First-principles data

| compound | system | theory | remark | net Mo loading per cycle at T = 300 °C [atoms/nm²] | net Mo loading per cycle at T = 400 °C [atoms/nm²] |
|---|---|---|---|---|---|
| thermal ALD of Mo on Mo(110) from MoO2Br2, then HI, then H2 | doses: 10 Pa for 2 s then 100 Pa for 10 s then 100 Pa for 10 s, with 5 s purges | a mean-field microkinetic model on RPBE//rev-vdW-DF2 (worse than guessing on published processes) | this model missed its lab check; saturation is unsure, as dense layers rebuild the surface; etching; that may be false, as this functional puts deposition too far uphill; etching may be this functional's error | -0.18 | -1.5 |